First-principles data

clean (110) surface of tungsten, reaction WF6 → WF5* + F* at a full inhibitor layer of acetylacetone (enol) (bound by Hacac → C5H7O2* + ½ H2; 2.7 per nm²), less one molecule per cell,, slab cell with a surface area of 1.48 nm²; r2SCAN+rVV10 (remark: an unconfirmed saddle); reacting W-F distance at the transition state (shorter of two): 2.10 Å; reacting W-F distance at the transition state (longer of two): 2.34 Å; reacting W-W distance at the transition state: 2.76 Å
clean (0001) surface of ruthenium, reaction [C2H3O2]* + Ru(cymene)(chd) → [C2H3O2]Ru(cymene)* + chd (Ru(cymene)(chd) = (1,3-cyclohexadiene)(p-cymene)ruthenium) at a full inhibitor layer of acetic acid (bound by AcOH → C2H3O2* + ½ H2; 7.6 per nm²), less one molecule per cell,, in-plane cell area 1.57 nm², pressure of the gas 10 Pa; transition-state theory on r2SCAN+rVV10 (remark: not checked against measurements; a spectator ligand has slipped on or left its metal; an unconfirmed saddle; with estimated vibrations); log10 of the net rate per site in s⁻¹, ignoring competing reactions (150 °C): -27.4; log10 of the net rate per site in s⁻¹, ignoring competing reactions (250 °C): -22.1; log10 of the net rate per site in s⁻¹, ignoring competing reactions (350 °C): -18.8
OH-terminated amorphous HfO$_{2}$ (6.7 groups/nm²) bearing O-Ru(PhEt)(Et-chd·H)* formed from Ru(PhEt)(Et-chd) and O-H*, reaction Ru(PhEt)(Et-chd·H)* + H2 → RuH(PhEt)(Et-chd·H)* + H* (with that H on an atom that held the fragment), in-plane cell area 1.19 nm², pressure of the gas 10 Pa; transition-state theory on r2SCAN+rVV10 (remark: not checked against measurements; a lower path may exist; one patch of a glass that a learned potential made; the precursor's own reaction is doubtful; the product can fall back, so it assumes a further step that takes 1 s; with estimated vibrations); log10 of the net rate per site in s⁻¹, ignoring competing reactions (150 °C): -23.1; log10 of the net rate per site in s⁻¹, ignoring competing reactions (250 °C): -20.7; log10 of the net rate per site in s⁻¹, ignoring competing reactions (350 °C): -19.0; log10 of the net rate per site in s⁻¹, ignoring competing reactions (450 °C): -17.9
amorphous SiO2 with 4.1 F per nm², bis(cyclopentadienyl)ruthenium adsorbed, 1.45 nm² cell, gas at 10 Pa; transition-state theory on ωB97M-V//r2SCAN+rVV10 (remark: not checked against measurements; one patch of a glass that a learned potential made; the slab has a lower form); log10 of the equilibrium fractional coverage by the intact molecule, ignoring reactions (250 °C): -6.5
bare TiN(100), reaction [C7H6O]* + Mo(CO)6 → [C7H6O]Mo(CO)5* + CO at a full inhibitor layer of benzaldehyde (bound by benzaldehyde → benzaldehyde*; 2.2 per nm²), 1.78 nm² cell, gas at 10 Pa; transition-state theory on rev-vdW-DF2//r2SCAN+rVV10 (remark: not checked against measurements; a higher saddle may lie on the way; its electronic state is in doubt; no saddle was found; other bonds change too; the products lie above the transition state; with estimated vibrations); log10 of the net rate per site in s⁻¹, ignoring competing reactions (150 °C): -6.3; log10 of the net rate per site in s⁻¹, ignoring competing reactions (250 °C): -5.4; log10 of the net rate per site in s⁻¹, ignoring competing reactions (350 °C): -4.8
clean (110) surface of copper, reaction C5H14NSi* → CH2* + C4H12NSi* at a full inhibitor layer of (dimethylamino)trimethylsilane (bound by SiMe3(NMe2) → SiC5H14N* + ½ H2; 1.9 per nm²), slab cell with a surface area of 1.08 nm²; transition-state theory on rev-vdW-DF2//r2SCAN+rVV10 (remark: r2SCAN+rVV10 missed its lab check on layers' densities and losses; the products may lie far above their lowest places; the saddle may be that of another motion; with estimated vibrations); log10 of the reverse rate constant in s⁻¹ (250 °C): 11.3